Calculated properties

formula  symmetry  case  theory  calculated minimum direct energy gap [eV]
orthorhombic Na₂Ag₂Cl₃Br  Pmm2  biaxially strained by +2.4% in the (001) plane  PBEsol+D3(BJ)  2.051
GeSi7  Cmm2  at 1.5 GPa  HSE06  0.952
Bi₃SbS₆  -  freestanding sheet  HSE06+D3(BJ)  1.747
rhombohedral In₃BiO₆  R3  biaxially strained by -1% in the (0001) plane  PBE  2.440